We ran DFT (PBEsol) on ZrNbN2 (space group P-6m2, No. 187) (ε_biax = +1% in the (0001) plane) and found that its volume is 11 Å³/atom.

We ran DFT (PBE) on Fe5Ni2 (space group C2/m, No. 12) and found that its volume is 12 Å³/atom.